Simulation summary

When a (11-20) slab of hexagonal Br2INa (space group No. 194) (film thickness 6.9 Å) is calculated with hybrid DFT (HSE06), the calculated band gap is 2.62 eV.
When monoclinic Ag2GeHgSe3Te (space group No. 8) is calculated with hybrid DFT (HSE06), the calculated band gap is 0.38 eV.
We ran hybrid DFT (HSE06) on orthorhombic Cu3O5Sr2 (space group No. 65) and found that its calculated band gap is 0.00 eV.
We ran PBEsol+DMFT on the (001) surface of ScCrO3 (space group Pnma) (7.5 Å film) (remark: not the ground state) and found that its calculated band gap is 1.94 eV.
We ran GW (G₀W₀@r²SCAN) on a (010) slab of monoclinic BrClHNa (space group No. 8) (film thickness 8.8 Å) (remark: doubtful) and found that its calculated band gap is 8.23 eV.
When a thin (100)-oriented layer of GeNi3 (≈9 Å thick, Ni → Cu substitution at the outermost Ni sites) is calculated with HISS, the calculated band gap is 0.00 eV.
When monoclinic PbSnTe2 (space group No. 11) is calculated with PBE0, the calculated band gap is 1.21 eV.
We ran hybrid DFT (HSE06) on the (001) surface of NiNbO4 (space group C2/m) (18.4 Å film) and found that its calculated band gap is 0.00 eV.
When orthorhombic La4NiPd2Pt (space group No. 25) is calculated with DFT (r2SCAN), the calculated band gap is 0.00 eV.
When the (010) surface of Ga2Si2O7 (space group P21/c) (14.1 Å film) is calculated with r²SCAN+D3(BJ), the calculated band gap is 3.59 eV.
We ran r²SCAN+rVV10 on tetragonal PbTe3 (space group No. 129) and found that its calculated band gap is 0.00 eV.
We ran r²SCAN+SOC on a (110) slab of orthorhombic CaLa2PdPt2Sn3 (space group No. 38) (film thickness 7.9 Å) and found that its calculated band gap is 0.00 eV.